Calculated properties

| crystal | symmetry | method | result |
|---|---|---|---|
| Co$_8$Hf | I4/mmm, #139 | DFT-r2SCAN | magnetic moment 1.39 μB per atom |
| Sn$_3$PdPt$_2$LaCa$_2$ | Amm2, #38 | DFT-r2SCAN | computed band gap E$_g$ 0.00 eV |